DFT results

Y2FeAl4Ge2 [I4/mmm] by DFT-r2SCAN → ΔHf -0.59 eV/atom
Li2BaAs2 [I4/mmm] by DFT-PBE → ΔHf -0.88 eV/atom
Rb2FeF5 [P4/mmm] by r2SCAN+U → ΔHf -2.90 eV/atom
NaPtAs [I4_1md] by DFT-r2SCAN → ΔHf -0.53 eV/atom
MnO(OH)·H2O [P2_1] by DFT-r2SCAN → ΔHf -1.39 eV/atom [experiment: Mn(OH)3 (phase not stated): formation enthalpy = -212 kcal/mol, or -1.31 eV/atom (298 K, precipitated)]
L12 La3In [Pm-3m], no spin by DFT-r2SCAN → ΔHf -0.38 eV/atom
Li5Fe4O9 [I-4m2] by r2SCAN+U → ΔHf -1.79 eV/atom
InThSe3 [P-3m1] by r2SCAN+rVV10 → ΔHf -1.38 eV/atom
ZrIrGe [Pnma] by DFT-r2SCAN → ΔHf -0.97 eV/atom
SrTa2O6 [P4/mmm] by DFT-PBEsol → ΔHf -3.07 eV/atom
TiTa5Sn2 [P-4m2] by DFT-PBE → ΔHf -0.07 eV/atom
Cs2NiO2(O2) [C2/c] by r2SCAN+U → ΔHf -1.12 eV/atom
LiLaTiO4 [P4/nmm] by DFT-r2SCAN → ΔHf -3.31 eV/atom
NaOH [Pna2_1] by DFT-PBE → ΔHf -1.32 eV/atom [experiment: NaOH (Cmcm): formation enthalpy = -1.4754 eV/atom (298 K)]
YScSeS [P3m1] by DFT-PBE → ΔHf -1.76 eV/atom
Co2VSb [Fm-3m] by DFT-r2SCAN → ΔHf -0.04 eV/atom